HfTiSi2O8 in Imm2 | HSE | volume per atom: 9.5 A^3/atom
Al<sub>2</sub>La<sub>3</sub>Mg in P-3m1, no. 164 | PET-OMat-S (machine-learned potential) | Voigt–Reuss–Hill shear modulus: 25.63 GPa | polycrystalline Young's modulus (Hill): 63.79 GPa | C<sub>11</sub>: 87.19 GPa | C<sub>12</sub>: 24.84 GPa | C<sub>13</sub>: 13.50 GPa | C<sub>33</sub>: 96.54 GPa
AlAgCo<sub>2</sub>(11-20) surface in P-6m2, no. 187, 6.7 Å thin film | EAM (force field) | specific surface energy: 1.43 J/m2
AlAg<sub>5</sub>(10-10) surface in P-62m, no. 189, 12.8 Å thin film | HSEsol (remark: doubtful) | electron work function: 4.21 eV
SrCl<sub>4</sub>(100) surface in P-1, no. 2, 20.3 Å thin film | GGA-PBEsol | calculated lowest direct band-gap energy E<sub>dir</sub>: 2.569 eV
BiSnSc<sub>4</sub>N<sub>2</sub>(11-20) surface in P-6m2, no. 187, 5.0 Å thin film | r2SCAN+D3(BJ) | specific surface energy: 1.54 J/m2
FeBaTeO<sub>6</sub> in P312, no. 149 | HISS (remark: doubtful: the run may have ended in a false, metastable or unconverged electronic or spin state) | net spin moment: 0.22 Bohr magnetons per atom
Sc<sub>6</sub>GeSe<sub>2</sub>S<sub>3</sub> in C2/m, no. 12, neutral Sc self-interstitial (Sc<sub>i</sub>), 36-atom cell, chemical potentials of the pure elements | GGA-PBEsol | E<sub>f</sub>: 4.28 eV
Ni<sub>2</sub>PdCo(11-20) surface in P3m1, no. 156, 5.1 Å thin film | HSE | calculated band gap E<sub>g</sub>: 0.00 eV
MgGe<sub>2</sub>O<sub>5</sub> in Pbam, no. 55 | r²SCAN | hole eff. mass (directional harmonic avg.): 2.583 mₑ
SnGaZn<sub>2</sub>Pd<sub>4</sub> in P4/mmm, no. 123, neutral Pd-site vacancy (V<sub>Pd</sub>), 32-atom cell, chemical potentials of the pure elements | GGA-PBEsol | E<sub>f</sub>: 1.07 eV
silica (SiO<sub>2</sub>) in Cc, no. 9, Sb replacing Si (Sb<sub>Si</sub>) (site 2 of 2), on 1 of 12 sublattice sites | PET-OMat-S (machine-learned potential) | substitutional energy: 6.01 eV
Y2Ir3Ga in P63/mmc, (10-10) surface, 9.5 Å film | HSE (remark: doubtful: it includes the strain energy of another functional's geometry) | specific surface energy: 2.00 J/m2
Ta2MoGa in P4/mmm, Sn substituting for Ga, 1 in 8 | r2SCAN+rVV10 | substitutional energy: 0.92 eV
Ga<sub>2</sub>IrLa<sub>5</sub> in Pbam, no. 55 | GGA-PBEsol | bulk modulus B: 49 GPa
gallium arsenide (GaAs) in P4<sub>2</sub>/mnm, no. 136, Sn replacing As (Sn<sub>As</sub>), on 1 of 16 sublattice sites | HSE (remark: doubtful: the cell isn't fully relaxed) | calculated widest band gap in the vicinity of the Fermi level: 0.769 eV | calculated energy gap between occupied and unoccupied states: 0.000 eV; vs observed: undoped GaAs (F-43m): band gap = 1.43 eV (bulk)